Calculations on rhombohedral Ca₂SeTe in No. 166 with r²SCAN yield a formation energy from the elements of -2.10 eV/atom.